{"formula": "(110) MgF2 surface", "case": "ligand transfer F* + SiHCl(CH3)2 → H* + SiFCl(CH3)2, which hands H to a top Mg atom (originally bonded to 5 F), A = 1.58 nm² per surface cell", "xc": "r2SCAN+rVV10", "zero-point correction to the activation barrier from the adsorbed state [eV]": -0.06, "change in zero-point energy from the separated reactants to the transition state [eV]": -0.03, "zero-point energy contribution to the adsorption energy prior to reaction [eV]": 0.03}
{"formula": "monoclinic ZrO2", "case": "complex of a Cl-on-O substitution and interstitial O, charge -2, spin 1/2, on the O site with 3 Zr at a mean 2.09 Å, about C1 symmetry, nucleus: Zr with 7 O at 2.05 to 2.21 Å, 3.38 Å from the atom with the most spin", "xc": "r2SCAN on HSE06 geometries", "remark": "hardly checked against measurements for such a metal; much of the isotropic part may be the PAW potential's error; the isotropic part is numerically unsure by about 3 MHz; the orbital term is left out, and may be large; the isotropic part lacks core polarization; in a test radical the isotropic part was over 25% off the all-electron value", "⁹¹Zr isotropic hyperfine coupling constant [MHz]": -3.50}
{"formula": "aminated m-HfO2(001) surface with bridging NH2 and bridging OH coverages of 3.8 and 3.8 nm⁻², respectively", "case": "surface O atom (bonded to H and 2 Hf; donating an H bond to F; 0.4 Å below the adsorbate-free surface's top heavy atom) beside reacted MoF6 (split into F5Mo (on O) and F (on Hf)), at a coverage of 0.95/nm²", "xc": "PBEsol ΔSCF on r2SCAN+rVV10 geometries", "remark": "its lab check passed, but had no case like this; the surface is metastable, as it has a lower form; other products may be lower", "E_B(O 1s) (adsorbate-free surface E_vac = 0, calibrated to one experimental line) [eV]": 536.16, "ΔBE(O 1s) vs. the substrate peak [eV]": 1.35}
{"formula": "AlHBr2* → AlHBr* + Br* on the Al-terminated D0₂₃ ZrAl3(110) surface", "xc": "rev-vdW-DF2", "remark": "this method puts whole depositions too far uphill", "ΔE_rxn (species adsorbed separately) [eV]": 0.13}
{"formula": "α-Al2O3", "sg": "R-3c", "case": "interstitial Co atom, defects with charge +1 and 2 unpaired electrons, no phonon scattering by free carriers, mean over crystal directions", "xc": "PBEsol (partly with r2SCAN force constants) + T-matrix and Boltzmann transport", "remark": "the same calculation in r2SCAN missed its lab check on dopants that give free carriers; the defect's scattering is probably a little low; leaves out scattering by the defect's spin or reorientation", "phonon thermal conductivity at 300 K and a defect density of 1 × 10¹⁷ cm⁻³ [W m⁻¹ K⁻¹]": 36.4, "phonon heat conductivity for 1 × 10¹⁸ defects per cubic centimetre at 300 K [W m⁻¹ K⁻¹]": 36.3, "κ_ph (T = 300 K, n_def = 1 × 10¹⁹ cm⁻³) [W m⁻¹ K⁻¹]": 35.1, "lattice contribution to the thermal conductivity at 300 K with 1 × 10²⁰ defects per cm³ [W m⁻¹ K⁻¹]": 28.0, "phonon heat conductivity for 1 × 10²¹ defects per cubic centimeter at 300 K [W m⁻¹ K⁻¹]": 14.6}
{"formula": "C adatom on Al/Co-terminated CoAl(110) with 14.3 Al per nm² preadsorbed", "case": "lateral cell area: 0.91 nm²", "xc": "RPBE//rev-vdW-DF2", "remark": "the same calculation in rev-vdW-DF2 missed its lab check on clean surfaces; the surface itself rearranges", "ΔE_form (ref. CH4(g) and H2(g)) [eV]": 1.93, "adsorption energy difference from the bare surface (positive if weaker) [eV]": -0.02}
{"formula": "cubic Si", "sg": "Fd-3m", "case": "interstitial Ni at the full screw dislocation core, Burgers vector 1/2⟨110⟩, line along ⟨110⟩, core structure: glide set, reconstructed with a double period, one defect per 15.4 Å of line", "xc": "r2SCAN", "d_NN(Ni) at the dislocation core, q = 0 [Å]": 2.24, "q_Löwdin(Ni) at the dislocation core, defect charge q = 0 [e]": 0.52, "distance from the dislocation core center to the most stable site, q = 0 [Å]": 1.8, "excess Voronoi volume of its most stable site in the clean dislocation core, for charge state 0 [%]": 3.8}
{"formula": "4H-SiC", "sg": "P63mc", "case": "Cl on C's site next to a vacancy of Si, on the hexagonal site of C and the quasi-cubic site of Si, net spin 1 μB at charge 0 and 0 μB at charge -1", "xc": "DD-r2SCAN", "remark": "from an extrapolated curve; such barriers missed their lab check, and real ones can be far lower", "E_b,p (classical, CC diagram, q = -1 before capture) [eV]": 2.49}